Computed values

Within r²SCAN, tarbuttite (HO5PZn2) is found to have a calculated electronic band gap of 4.01 eV.

Within r²SCAN, GeSiO4 (C2) is found to have a calculated electronic band gap of 5.16 eV.